Pt10CuNi (P2/m) / mBEEF / net magnetization: 0.2 μ_B/atom
AgGaS2 (P3m1) / RPA@r2SCAN / ΔEf: -0.6 eV/atom [observed: AgGaS2 (I-42d): formation enthalpy = -302.8 kJ/mol (298 K, EMF)]